At the HSE06 on r²SCAN geometries level, an H atom (neighbours Ga at 1.62 Å (which has 3 O), In at 2.31 Å (5 O); nearest O at 2.78 and 2.79 Å) at an O vacancy holding one H (charge -1; as H on metal; the missing O was bonded to 2 In and 1 Ga; nearest metals Ga at 1.8 Å, In at 2.2 Å, In at 2.5 Å, Ga at 3.2 Å and In at 3.5 Å) in low-density amorphous InGaZnO₄ (5.24 g/cm³) (remark: such values missed their lab check, which had only other elements; a learned potential made the glass; metals trap two of the electrons, and in HSE06 such forms are almost never as stable as charge +1; includes a lasting rearrangement of the glass) shows a NQCC C_Q for ²H of 0.066 MHz and a η (EFG) of 0.06.
According to r²SCAN, an H atom (neighbours In at 1.78 Å (which has 5 O), In at 2.16 Å (4 O); nearest O at 2.42 and 2.60 Å; H at 2.09 Å) at an O vacancy holding two H (charge 0; as two H on metals; the missing O was bonded to 4 In; nearest metals In at 1.8 Å, In at 2.4 Å, In at 2.5 Å, In at 3.1 Å and In at 3.7 Å) in amorphous In2O3 (remark: such values missed their lab check, which had only other elements; a learned potential made the glass) has a NQCC C_Q for ²H of 0.052 MHz and a η (EFG) of 0.14.
At the LAK on r²SCAN geometries level, an H atom (of a hydroxyl; nearest O at 0.991 and 1.81 Å; its O has Zn at 2.04 Å (which has 5 O), Zn at 2.05 Å (4 O), In at 2.14 Å (5 O)) at interstitial H (charge +1; as a hydroxyl; nearest metals In at 2.5 Å, Zn at 2.5 Å, Zn at 2.5 Å, Zn at 2.7 Å and In at 2.8 Å) in amorphous multicomponent oxide with In, Ga and Zn cations in a mole ratio of 1:1:4 (remark: such values missed their lab check, which had only other elements; a learned potential made the glass; includes a lasting rearrangement of the glass) shows a NQCC C_Q for ²H of 0.214 MHz and a η (EFG) of 0.08.
According to HSE06 on r²SCAN geometries, an H atom (of a hydroxyl; nearest O at 1.024 and 1.54 Å; its O has Zn at 1.97 Å (which has 3 O), In at 2.15 Å (6 O), In at 2.35 Å (5 O)) at an O vacancy holding two H (charge +2; as one H on metal and a hydroxyl; the missing O was bonded to 1 In, 1 Ga and 2 Zn; nearest metals Zn at 1.7 Å, Ga at 2.0 Å, Zn at 2.1 Å, In at 3.0 Å and Ga at 3.4 Å) in amorphous multicomponent oxide with In, Ga and Zn cations in a mole ratio of 3:1:2 (remark: such values missed their lab check, which had only other elements; a learned potential made the glass; includes a lasting rearrangement of the glass) has a NQCC C_Q for ²H of 0.140 MHz and a η (EFG) of 0.07.
According to LAK on r²SCAN geometries, an H atom (of a hydroxyl; nearest O at 0.982 and 1.85 Å; its O has Zn at 2.06 Å (which has 4 O), In at 2.23 Å (6 O), In at 2.28 Å (5 O)) at interstitial H (charge +1; as a hydroxyl; nearest metals In at 2.4 Å, Zn at 2.5 Å, In at 2.6 Å, Zn at 2.9 Å and In at 3.2 Å) in non-crystalline In-Zn oxide of metal composition In:Zn = 5:1 (remark: such values missed their lab check, which had only other elements; a learned potential made the glass) has a NQCC C_Q for ²H of 0.246 MHz and a η (EFG) of 0.06.
According to r²SCAN, an H atom (neighbours Zn at 1.83 Å (which has 4 O), In at 1.95 Å (5 O), In at 2.00 Å (5 O); nearest O at 2.36 and 2.37 Å) at an O vacancy holding one H (charge -1; as H on metal; the missing O was bonded to 3 In and 1 Zn; nearest metals In at 1.7 Å, In at 2.3 Å, In at 2.5 Å, In at 2.5 Å and Zn at 3.5 Å) in non-crystalline In-Zn oxide of metal composition In:Zn = 1:1 (remark: such values missed their lab check, which had only other elements; a learned potential made the glass; it may ionize in a larger cell; metals trap two of the electrons, and in HSE06 such forms are almost never as stable as charge +1) has a NQCC C_Q for ²H of -0.039 MHz and a η (EFG) of 0.67.
According to HSE06 on r²SCAN geometries, an H atom (of a hydroxyl; nearest O at 0.974 and 1.97 Å; its O has Zn at 1.92 Å (which has 5 O), In at 2.26 Å (5 O)) at interstitial H (charge -1; as a hydroxyl; nearest metals Zn at 2.5 Å, In at 2.8 Å, In at 2.8 Å, Ga at 3.0 Å and Ga at 3.1 Å) in amorphous In-Ga-Zn oxide (In:Ga:Zn = 4:1:1) (remark: such values missed their lab check, which had only other elements; a learned potential made the glass; it may ionize in a larger cell; metals trap two of the electrons, and in HSE06 such forms are almost never as stable as charge +1) has a NQCC C_Q for ²H of 0.271 MHz and a η (EFG) of 0.04.
At the r²SCAN level, an H atom (neighbours In at 1.84 Å (which has 4 O), In at 2.05 Å (5 O); nearest O at 2.96 and 2.96 Å) at an O vacancy holding one H (charge -1; as H on metal; the missing O was bonded to 4 In; nearest metals In at 1.9 Å, In at 2.4 Å, In at 2.7 Å, In at 2.9 Å and In at 3.5 Å) in amorphous In-Ga-Zn oxide (In:Ga:Zn = 2:1:1) (remark: such values missed their lab check, which had only other elements; a learned potential made the glass; it may ionize in a larger cell; metals trap two of the electrons, and in HSE06 such forms are almost never as stable as charge +1) shows a NQCC C_Q for ²H of 0.057 MHz and a η (EFG) of 0.14.